Simulation summary

Calculations on the (101̄0) surface of CuSe₂ in P6₃/mmc, No. 194 (thickness t = 9.8 Å) with PBEsol yield a surface energy σ of 0.25 J m-2.
Calculations on the (101̄0) surface of Al₃FeZr₃Si₂ in P6̄2m, No. 189 (thickness t = 11.4 Å) with PET-OMat-S (machine-learned potential) yield a surface energy σ of 1.53 J m-2.